VMnSi4 [C2/m], (100) surface, 15.1 Å film; GGA-PBEsol (remark: doubtful); work function φ 4.9 eV
PtCuAl4 [I422], (100) surface, 12.3 Å film; r2SCAN meta-GGA; work function φ 4.4 eV
TaNbN2, (010) film, about 12 Å thick (on the ordered crystal's own axes), with P for the outermost N; DFT-LDA; work function φ 5.1 eV
HfTaSi(0 1 0) surface [Pnma, no. 62], film thickness 3.6 Å; GGA-PBEsol; work function φ 3.7 eV
HfNi2Si2 [I4/mmm], (100) surface, 5.6 Å film; GGA-PBEsol; work function φ 4.5 eV
CoNiCu(0 1 0) surface [Imm2, no. 44], film thickness 8.8 Å; optB88-vdW; work function φ 4.7 eV
NbReSi [P-62m], (10-10) surface, 11.9 Å film; RPBE; work function φ 4.0 eV
CoC2N2S2 [C2/m, no. 12], isolated sheet, 3L; DFT-LDA; work function φ 5.0 eV
titanium (Ti), thin film exposing the (0001) face, ~12 Å thick, outermost Ti replaced by Zr; GGA-PBEsol; work function φ 2.9 eV
Mn2Sb [P4/nmm], (100) surface, 5.8 Å film; GGA-PBEsol (remark: not the ground state); work function φ 4.2 eV
LaRhGe3(1 0 0) surface [I4mm, no. 107], film thickness 4.4 Å; GGA-PBEsol; work function φ 4.3 eV
rhombohedral bismuth(11-20) surface [R-3m, no. 166], film thickness 9.2 Å; GGA-PBE; work function φ 4.0 eV [experiment: Bi (rhombohedral, R-3m): work function 4.4 eV (photoelectric)]